First-principles data

Compound; Space group; Method; Atomic volume [Å3/atom]
ordered Hf₀.₅Ti₀.₅O₂; P4̄m2; PBEsol; 10.2